First-principles data

HSE06 (relaxed in HSE06) predicts that H interstitial in amorphous In-Ga-Zn-O (In:Ga:Zn = 1:3:6) (realization no. 1 of the 154-atom cell, electron chemical potential at the CBM, atomic reference ½H2) (remark: a learned potential made the glass; not checked against measurements) has a formation energy E^f[X^q] of the lowest-energy site, q = +1 of -0.85 eV, a minimum formation energy across sites in the -1 charge state, excluding non-hydride configurations at -1 of -0.20 eV and a most-stable-site formation energy (charge -1, OH plus two adjacent trapped electrons) of -0.50 eV. r²SCAN predicts that interstitial H in amorphous In-Ga oxide (In:Ga = 2:1) (charge -1, as a hydroxyl whose O is bonded to Ga at 1.93 Å, In at 2.34 Å, In at 2.40 Å, with the next O 1.98 Å from H) (remark: a learned potential made the glass; this method's wavenumbers just missed their lab check) has a harmonic vibrational frequency of the O-H stretch of 3366 cm^-1, an O–H bond length of 0.984 angstrom and a Bader charge of H of 0.60 e. r²SCAN gives an O atom (bonded to 2 In and 1 Ga; 3.01 Å from the defect) at interstitial H (charge +1; as a hydroxyl; nearest metals Zn at 2.6 Å, Ga at 2.7 Å, In at 2.7 Å, Zn at 2.7 Å and Zn at 2.8 Å) in a-InGaZnO4 cooled at a rate of 270 × 10¹² K/s (remark: not checked against measurements; a learned potential made the glass; without the cell's charged background, about 0.2 eV higher per unit of positive charge; with the core hole its sign may differ) an initial-state O 1s core-level binding energy shift relative to the O average in the defect-free film of -0.01 eV and a change in the atom's initial-state O 1s binding energy on introducing the defect of -0.05 eV. HSE predicts that H interstitial in amorphous In-Ga-Zn-O (In:Ga:Zn = 1:3:2) (Fermi level at the conduction band edge, relative to ½H2) (remark: a learned potential made the glass; the activation energy is too high, to judge by measurements) has a σ(E_f,min + E_m,LR) over samples, q = +1 of 0.08 eV. ωB97M-V//ωB97X-D3(BJ) predicts that the gas-phase ion-pair formation e⁻ + Fe(CO)4(NCMe) → Fe(CO)4⁻ + MeCN⁺ + e⁻ (NCMe: acetonitrile) (remark: not checked against measurements; the double hybrid and the other functionals disagree) has a thermochemical reaction threshold ΔE(0 K) of 10.79 eV. r2SCAN ΔSCF gives a native oxygen interstitial (O(i)) in α-alumina (space group R-3c) (charge -2, atom: Al with 7 O at 1.82 to 2.36 Å, 1.9 Å from the defect) (remark: such values missed their lab check, which had only other elements) a change in aluminum 2p binding energy from its perfect-crystal value of -0.58 eV, an initial-state term of ΔE_B(Al 2p) (defective minus perfect crystal) of -0.53 eV and a final-state term of the Al 2p CLS (referenced to the defect-free bulk) of -0.05 eV. r2SCAN+rVV10 gives H2S adsorbed on Si(100)-(2×1) with one NH2 and one H per dimer, all NH2 on the same side of the row (undissociated, 0.85 molecules/nm²) (remark: not checked against measurements) an adsorption energy E_ads (negative = exothermic) of -0.34 eV. r2SCAN-D4//ωB97X-D3(BJ) gives the gas-phase dissociation ZnMePh → ZnMe + Ph (remark: not checked against measurements) a dissociation energy at 0 K of 3.30 eV.